Calculated properties

At the DD-PBE0 on HSE06 geometries level, Hf on Al's site next to a vacancy of O in θ-Al2O3 (C2/m) (charge 0, spin 1/2, on the Al site with 6 O at a mean 1.93 Å and the O site with 3 Al at a mean 1.79 Å, about Cs symmetry, nucleus: O with 3 Al at 1.78 to 1.87 Å, 3.95 Å from the atom with the most spin, mean of 2 alike) shows a ¹⁷O A_iso of 1.01 MHz, an electron–nuclear dipolar coupling constant T for ¹⁷O (A∥ = A_iso + 2T) of -0.97 MHz, a ¹⁷O NQCC of 2.86 MHz and a local spin population from Voronoi analysis of 0.001 electrons. At the r2SCAN on HSE06 geometries level, hafnium-site tungsten complexed with a missing oxygen atom (WHf–VO) in monoclinic HfO2 (charge +2, spin 1, on the O site with 3 Hf at a mean 2.08 Å, about C1 symmetry, nucleus: O with 1 W at 2.02 Å and 3 Hf at 2.17 to 2.39 Å, 2.02 Å from the atom with the most spin) (remark: in a test radical the isotropic part was over 25% off the all-electron value) shows a ¹⁷O A_iso of -5.73 MHz and an electron–nuclear dipolar coupling constant T for ¹⁷O (A∥ = A_iso + 2T) of -3.72 MHz. According to PBEsol on HSE06 geometries, W on Hf's site next to interstitial H in HfZrO4 (Pc) (polar orthorhombic phase, Hf and Zr in alternate (001) planes, charge -1, spin 1, about C1 symmetry, nucleus: O with 1 W at 2.14 Å, 2 Zr at 2.14 to 2.23 Å and 1 Hf at 2.28 Å, 2.14 Å from the atom with the most spin) has a ¹⁷O A_iso of -4.64 MHz, an electron–nuclear dipolar coupling constant T for ¹⁷O (A∥ = A_iso + 2T) of 3.03 MHz, a ¹⁷O NQCC of -1.56 MHz and a local spin population from Voronoi analysis of 0.093 electrons. According to PBEsol on HSE06 geometries, zirconium-site platinum (PtZr) in monoclinic ZrO2 (charge -1, spin 1/2, about C1 symmetry, nucleus: O with 1 Pt at 2.12 Å and 3 Zr at 2.16 to 2.31 Å, 2.12 Å from the atom with the most spin) (remark: this charge is never the stable one) has a ¹⁷O A_iso of -7.17 MHz, an electron–nuclear dipolar coupling constant T for ¹⁷O (A∥ = A_iso + 2T) of -2.56 MHz, a ¹⁷O NQCC of -4.10 MHz and a local spin population from Voronoi analysis of 0.014 electrons.